Calculated properties

The reaction O-H* + WF6 → O-WF5* + HF at a full inhibitor layer of aniline (bound by aniline + OH* → C6H6N* + H2O; 4.5 per nm²) on amorphous Al$_{2}$O$_{3}$ with 7.2 OH per 100 Å² of surface (at a gas pressure of 10 Pa, in a 1.11 nm² simulation cell) was studied in transition-state theory on HSE06-D3(BJ)//r2SCAN+rVV10 (remark: not checked against measurements; a higher saddle may lie on the way; an unconfirmed saddle; one patch of a glass that a learned potential made; the slab has a lower form; with estimated vibrations), where its log10 of the first-order rate constant for reaction of the adsorbed species, in s⁻¹, at 400 °C equals -9.0.
The reaction Ti(NMe2)4 → Ti(NMe2)3* + NMe2* (Ti(NMe2)4 = tetrakis(dimethylamido)titanium) at a full inhibitor layer of acetylacetone (enol) (bound by Hacac → C5H7O2* + ½ H2; 2.5 per nm²), less one molecule per cell, on clean ruthenium (0001) surface (at a gas pressure of 10 Pa, in a 1.57 nm² simulation cell) was studied in transition-state theory on rev-vdW-DF2//r2SCAN+rVV10 (remark: not checked against measurements; from a constrained structure, not a true saddle; the inhibitors move aside, over an unknown barrier; with estimated vibrations), where its log10 of the first-order rate constant for reaction of the adsorbed species, in s⁻¹, at 250 °C equals -9.9.
The reaction O-[C5H13O2Si]* + RuCp2 → O-Ru(C5H5)* + [C5H13O2Si]C5H5 (RuCp2 = bis(cyclopentadienyl)ruthenium) at a full inhibitor layer of trimethoxy(propyl)silane (bound by Si(nPr)(OMe)3 + H* → SiC5H13O2* + CH4O; 2.8 per nm²), less one molecule per cell, on amorphous SiO$_{2}$ with 4.1 OH per 100 Å² of surface (at a gas pressure of 10 Pa, in a 1.45 nm² simulation cell) was studied in transition-state theory on optB88-vdW//r2SCAN+rVV10 (remark: not checked against measurements; a higher saddle may lie on the way; from a constrained structure, not a true saddle; one patch of a glass that a learned potential made; the slab has a lower form; with estimated vibrations), where its log10 of the first-order rate constant for reaction of the adsorbed species, in s⁻¹, at 250 °C equals -24.3.
The reaction Ru(CO)3(tmm·H)* + H2 → RuH(CO)3(tmm·H)* + H* (with that H on an atom that held the fragment) on β-Si3N4(0001) with 6.0 OH and 6.0 NH per nm², carrying the product of O-H* + Ru(tmm)(CO)3 → O-Ru(CO)3(tmm·H)* (at a gas pressure of 10 Pa, in a 1.50 nm² simulation cell) was studied in transition-state theory on optB88-vdW//r2SCAN+rVV10 (remark: not checked against measurements; the slab has a lower form; with estimated vibrations), where its log10 of the first-order rate constant for reaction of the adsorbed species, in s⁻¹, at 250 °C equals 5.1.
The reaction [C4H10N]* + HfCp(NMe2)3 → NMe2* + [C4H10N]Hf(C5H5)(NMe2)2 (HfCp(NMe2)3 = (cyclopentadienyl)tris(dimethylamido)hafnium) at a full inhibitor layer of butylamine (bound by BuNH2 → C4H10N* + ½ H2; 6.1 per nm²), less one molecule per cell, on clean tungsten (110) surface (at a gas pressure of 10 Pa, in a 1.48 nm² simulation cell) was studied in transition-state theory on rev-vdW-DF2//r2SCAN+rVV10 (remark: not checked against measurements; from a constrained structure, not a true saddle; with estimated vibrations), where its log10 of the first-order rate constant for reaction of the adsorbed species, in s⁻¹, at 250 °C equals -70.1.
The reaction O-H* + Hf(NMe2)4 → O-Hf(NMe2)3* + HNMe2 (Hf(NMe2)4 = tetrakis(dimethylamido)hafnium) at a full inhibitor layer of 3-hexyne (bound by hexyne + H* → C6H11*; 2.5 per nm²) on amorphous HfO$_{2}$ with 6.7 OH per 100 Å² of surface (at a gas pressure of 10 Pa, in a 1.19 nm² simulation cell) was studied in transition-state theory on optB88-vdW//r2SCAN+rVV10 (remark: not checked against measurements; a surface atom is drawn up, over an unknown barrier; an unconfirmed saddle; one patch of a glass that a learned potential made; the top may be a constrained point on the way into the layer; with estimated vibrations), where its log10 of the first-order rate constant for reaction of the adsorbed species, in s⁻¹, at 250 °C equals -4.3.
Within transition-state theory on rev-vdW-DF2//r2SCAN+rVV10, the reaction [C5H4N]* + Mo(PhEt)2 → [C5H4N]Mo(PhEt)* + PhEt (Mo(PhEt)2 = bis(ethylbenzene)molybdenum) at a full inhibitor layer of pyridine (bound by pyridine → C5H4N* + ½ H2; 4.5 per nm²) on clean TiN(100) surface (at a gas pressure of 10 Pa, in a 1.78 nm² simulation cell) (remark: not checked against measurements; from a constrained structure, not a true saddle; its electronic state is in doubt; with estimated vibrations) is found to have a log10 of the first-order rate constant for reaction of the adsorbed species, in s⁻¹, at 250 °C of -45.5.
Within transition-state theory on HSE06-D3(BJ)//r2SCAN+rVV10, the reaction O-[C3H9Si]* + MoO2Cl2 → O-MoOCl2(O[C3H9Si])* at a full inhibitor layer of (dimethylamino)trimethylsilane (bound by SiMe3(NMe2) + H* → SiC3H9* + C2H7N; 3.4 per nm²), less one molecule per cell, on amorphous TiO$_{2}$ with 4.1 OH per 100 Å² of surface (at a gas pressure of 10 Pa, in a 1.46 nm² simulation cell) (remark: not checked against measurements; one patch of a glass that a learned potential made; with estimated vibrations) is found to have a log10 of the first-order rate constant for reaction of the adsorbed species, in s⁻¹, at 400 °C of 0.3.